formula  symmetry  theory  result  expt.
FeSO4  C2/c, #15  PBEsol  density 2.944 g/cm³; mean nearest-neighbour distance 1.566 Å; a 8.084 Å; lattice parameter b 5.275 Å; c-axis lattice parameter 8.068 Å; conventional-cell β 94.95 °  FeSO4 (orthorhombic): density 3.65 g/cm³ (298 K)
Pd8Ag  I4/mmm  PBEsol  density 11.89 g/cm³; mean nearest-neighbour distance 2.684 Å; a 9.725 Å; c-axis lattice parameter 2.833 Å; average distance from the Pd site to its 10 nearest neighbors 2.721 Å  -